DFT results

Li7NbO6 (R3)
functional: r2SCAN
energy above the hull (EAH): 39 meV per atom
crystal binding energy relative to isolated atoms: 4.79 eV atom⁻¹
calculated density: 3.08 g/cm³